Simulation summary

Within PBEsol, a (11-20) slab of Ag3Cu (P-6m2) (t_film = 7.0 Å) (remark: doubtful: the cells may differ in a second way, such as a distortion that only some of them made, so their differences needn't come from the stated change) is found to have an average DOS within approximately ±0.2 eV of the Fermi level of 0.309 states/eV per atom.